Computed values

| compound | symmetry | system | expt. | theory | result |
|---|---|---|---|---|---|
| RbCl·H2O | Pmm2 | - | - | DFT-HSE06 | calculated energy gap 6.10 eV |
| Lu8Sc7In4HfN20 | R3m | - | - | DFT-r2SCAN | calculated density 8.82 g/cm³; energy above the lowest-energy combination of other phases 62 meV/atom; E_coh 6.03 eV/atom; density of states at the Fermi level 0.07 per eV per atom |
| Li2BeSi2Te2Se4 | Fdd2 | - | - | r²SCANh | calculated energy gap 2.83 eV |
| cubic RbNbO3 | - | - | - | DFT-r2SCAN | K0 191 GPa |
| sapphire (Al2O3) | - | temperature: 300 | thermal conductivity = 36 W/(m K) (α, 298 K, dense) | Boltzmann equation in PET-MAD, on a structure that the potential relaxed and DFT didn't | Tr(κL)/3 at room temperature (BTE, ML interatomic potential) 31.28 W m⁻¹ K⁻¹; lattice contribution to the thermal conductivity at room temperature, maximum over all directions (Boltzmann transport, machine-learnt potential) 33.92 W m⁻¹ K⁻¹; lattice contribution to the thermal conductivity at room temperature, minimized over direction (Boltzmann equation, ML interatomic potential) 29.96 W m⁻¹ K⁻¹; κph anisotropy ratio (max/min, 300 K, MLFF + BTE) 1.13; average isotopically pure lattice thermal conductivity at room temperature (BTE, machine-learning potential) 31.32 W m⁻¹ K⁻¹; average phonon linewidth-to-frequency ratio at room temperature from the Boltzmann transport equation with a machine-learned interatomic potential 0.84 % |
| YNi4B | P6/mmm | (20-21) surface, no spin | - | DFT-r2SCAN | surface formation energy 2.20 J/m^2 |
| WGa2 | Cmcm | (111) surface | - | DFT-r2SCAN | surface formation energy 1.72 J/m^2 |
| Ti5Si | R32 | - | - | DFT-r2SCAN | average energy of a set of vacancies 2.06 eV |
| Al5O6 | C2/m | - | - | DFT-r2SCAN | calculated density 3.05 g/cm³; energy above the lowest-energy combination of other phases 184 meV/atom; E_coh 6.01 eV/atom; density of states at the Fermi level 0.07 per eV per atom |
| Th2Te3F2 | R3m | - | - | DFT-r2SCAN | atomic volume 27.7 Å^3/atom |
| beta-MoO3 | - | - | - | r²SCAN+U | shear elastic modulus 37 GPa; E 85 GPa |
| Ni6GaSi | P4/mmm | - | - | DFT-r2SCAN | largest atomic magnetic moment 0.27 μB; net magnetization 0.17 T; magnitude of the spin polarisation of the Fermi-level density of states 74 %; min(E_non-FM) − EFM 13 meV per magnetic atom |